Computed values

1. Ca1 Hf1 O3 [P4/mbm, tetragonal]: r²SCAN minimum Hf–O interatomic distance 2.05 Å, minimum Ca–O interatomic distance 2.48 Å
2. Cl6 K1 Rb1 Th1 [P$\bar{3}$1c, trigonal]: r2SCAN+rVV10 main component V$_{zz}$ of the EFG tensor at Rb 2.15 ×10²¹ V/m², η$_{Q}$(Rb) 0.00, absolute value of eQV_zz/h at the rubidium nucleus 6.95 MHz, highest Rb NQR frequency 3.48 MHz, main component V$_{zz}$ of the EFG tensor at K 0.79 ×10²¹ V/m², η$_{Q}$(K) 0.00
3. Rb2BiNpS4 [P2/m]: r2SCAN+rVV10 calculated lowest direct bandgap 0.94 eV, calculated energy gap including spin-orbit interaction 0.36 eV
4. Ag1 Er1 S2 [I4$_{1}$md, tetragonal]: r²SCAN DOS effective mass m$_{d}$* of the conduction band 0.29 m_0, effective density of states in the conduction band at 300 K 3.9e+18 cm^-3, energy offset of the second conduction band from the first 0.29 eV, effective hole mass 0.60 m_0, DOS effective mass m*$_{DOS}$ (holes) 2.0 m_0, effective valence band density of states (300 K) 6.9e+19 cm^-3